First-principles data

crystal	symmetry	system	functional	remark	result
Ba1 Cd1 Co1 F6	P-31c	-	r2SCAN+U	-	magnetisation 0.23 T
Ti0.75V0.25O2	Pbca	random alloy	r²SCAN	-	volume 10.6 Å³ per atom
N3 Sc2 Zr1	P-3m1	Sc and Zr on each other's sites, charge: 0	r²SCAN	-	energy to exchange two nearby atoms -0.17 eV
La2O2Te (lanthanum oxytelluride)	I4/mmm	vacancy on the tellurium sublattice (VTe)	r2SCAN with HSE06 band edges	further charges may be stable	emission width at 300 K (hole capture at charge +1) 0.36 eV
SrCaZnP2	Cmc21	Sr on Ca's site, in the growth that favours it most	r2SCAN with HSE06 band edges	-	formation energy with Fermi level at valence band top (charge 0) -0.07 eV
o-diphosphorus pentoxide (110)	-	terminated by O over O and P	r²SCAN	-	outer atoms move out from slab middle (O) 0.42 Å
Zr3.75Ti1.25Si3	P63/mcm	random alloy	r²SCAN	-	volume 18.4 Å³ per atom
beta-LiAsSe2	-	nitrogen atom occupying a selenium lattice site (NSe), on the 4a site, fractional coordinates 0.26, 0.29, 0.28	r2SCAN with HSE06 band edges	-	zero phonon line (electron capture at charge 0) 0.82 eV; relaxation energy (electron capture at charge 0) 0.65 eV; mean phonon energy (electron capture at charge 0) 22 meV; lower bound on the Huang Rhys factor (electron capture at charge 0) 30.0; classical barrier to nonradiative capture (electron capture at charge 0) 0.01 eV
Cu2 Ga1 In1 S4	I-4	tin atom occupying an indium lattice site (SnIn)	r2SCAN with HSE06 band edges	-	emission width at 300 K (hole capture at charge 0) 0.37 eV
ordered Hf0.5Zr0.5O2	Pc	gallium-aluminum pair (GaHf–AlHf), chemically ordered alloy	r²SCAN	the host may rearrange around Al_Hf–Ga_Hf(0)	binding energy (positive if they attract) (Al_Hf(0) + Ga_Hf(0) → Al_Hf–Ga_Hf(0)) 1.26 eV
α-zinc pyrovanadate	-	vacancy on the zinc sublattice (v_Zn)	HSE06	-	transition level above valence band (+4/+3) 0.06 eV; transition level below conduction band (+4/+3) 3.97 eV; transition level above valence band (+3/+2) 0.13 eV; transition level below conduction band (+3/+2) 3.90 eV; transition level above valence band (+2/+1) 0.46 eV; transition level below conduction band (+2/+1) 3.58 eV
MgV2I6	C2/m	-	r2SCAN+U+rVV10	-	exfoliation energy 12.8 meV/Å²; exfoliation energy 62 meV/atom; layer ionisation energy 5.93 eV